Within DFT-r2SCAN, Ir substituting for Si in FeSi2 (P4/mmm) (1 in 16) is found to have a substitution energy of 0.56 eV. A substitutional strontium impurity at the lanthanum site (Sr_La) (next to 3 S and 3 Se) in La8AsSe4S3 (R-3m, #166) (1 in 16) was studied in DFT-r2SCAN, where its lattice constant a equals 8.533 Å, its lattice constant c equals 21.05 Å, its mean distance from the doped site to its 6 nearest neighbours equals 3.037 Å and its change in volume per atom equals 0.385 %. Within DFT-PBEsol, the (110) surface of lanthanum cobalt platinum germanide (La2CoPtGe4) (Amm2, #38) (4.6 Å film) is found to have a work function of 3.71 eV. Within vdW-DF3-opt1, the Ca-In compound Ca5In2 (C2/c, #15) is found to have a density of states within about 0.4 eV of the Fermi level of 0.704 states/eV per atom. Within rev-vdW-DF2, Fe8S4TeSe3 (I4mm) is found to have an energy of formation of -0.42 eV per atom. Mg3BeC4N8 (I222, #23) was studied in DFT-PBEsol, where its energy of mixing from BeCN2 and MgCN2 in the I-4m2 structure equals -3.387 meV/atom. Neutral zinc on the mercury site (Zn_Hg) (site 2 of 2) in cadmium mercury zinc sulfide (Cd5Hg2ZnS8) (Cm, #8) (48-atom cell, from the pure elements) was studied in PET-OMat-S (machine-learned potential), where its defect formation energy equals -1.28 eV. ordered Ba0.5Ca0.5Au5 (Pmmm, #47) was studied in mBEEF, where its density of states within about 0.4 eV of the Fermi level equals 0.343 states/eV per atom. Within r2SCAN+D3(BJ), a free-standing 2D crystal of tin platinum oxide (SnPtO4) (C2/m, #12) (1 layer) (remark: doubtful) is found to have a hole mass (harmonic mean over directions) of 1.627 m_e. Within HSE06+D3(BJ), a sheet of Hf3Ti2S5Se5 (Cm) (1 layer) is found to have a computed smallest direct gap of 0.896 eV. Within r2SCANh, Ti substituting for As (6-fold site) in As2Se3 (C2/m) (12.5% Ti) (remark: doubtful) is found to have a computed widest gap near the Fermi level of 0.606 eV. In the lab, undoped As2Se3 (amorphous) shows an optical gap of 1.76 eV (300 K, liquid quenched). the V-Co-Ni compound VCo3Ni4 (I4/mmm, #139) was studied in BEEF-vdW (remark: doubtful: it includes the strain energy of another functional's geometry), where its energy of formation equals -0.06 eV per atom. Within DFT-PBEsol, Al substituting for Ge in chalcopyrite CdGeAs2 (I-42d) (1 in 10) is found to have a substitution energy of -0.32 eV. Within r2SCAN+D3(BJ), a substitutional vanadium impurity at the aluminum site in CaTi2O4-type magnesium aluminium oxide (1 in 12) is found to have a net spin moment of the cell of 2 μB and a largest spin moment on one atom of 1.571 μB. Within DFT (LDA), the (001) surface of Bi5Se8 (F-43m) (6.0 Å film) is found to have a work function of 5.14 eV. A neutral vacant indium site (Va_In) (site 1 of 2) in yttrium scandium indium nitride (YScIn2N4) (P2/m, #10) (32-atom cell) was studied in DFT (LDA) (remark: doubtful: the moment doesn't fit the electron count, so bands are partly filled on this k-mesh), where its net spin moment of the cell equals 1.586 μB and its largest spin moment on one atom equals 0.159 μB. Within DFT-HSE06, a substitutional indium impurity at the calcium site (In_Ca) in Ca2SnO4 (dicalcium stannate) (Pbam, #55) (1 in 8) (remark: doubtful: it includes the strain energy of another functional's geometry) is found to have a substitution energy of 5.16 eV. La5Ir2Zn5 (C2/m) was studied in HSE12s, where its computed band gap equals 0.00 eV. Ba2Ca2Au4BiSb3 (Cm, #8) was studied in SevenNet-0 (machine-learned potential), where its bulk modulus equals 40 GPa. The (010) surface of beryllium zinc sulfide (BeZnS2) (Cm, #8) (3.6 Å film) was studied in DFT-PBEsol, where its computed band gap equals 3.63 eV. Within DFT-HSE06, Li2HgHF6 (100) (C2/m, #12) (8.4 Å film) (remark: doubtful: it includes the strain energy of another functional's geometry) is found to have a surface energy of 0.14 J/m². The (11-20) surface of SrPtAs (P-6m2) (4.3 Å film) was studied in HSEsol, where its work function equals 3.81 eV. A substitutional cadmium impurity at the indium site (Cd_In) in CsCl-type RhIn (1 in 16) was studied in DFT-PBEsol, where its substitution energy equals 0.19 eV. A substitutional europium impurity at the lanthanum site (Eu_La) in hexagonal lanthanum(III) oxide (1 in 18) was studied in DFT-r2SCAN, where its computed widest gap near the Fermi level equals 3.142 eV and its computed gap between filled and empty levels equals 0.895 eV. Experimentally, undoped La2O3 (hexagonal, P-3m1) has a band gap of 5.8 eV.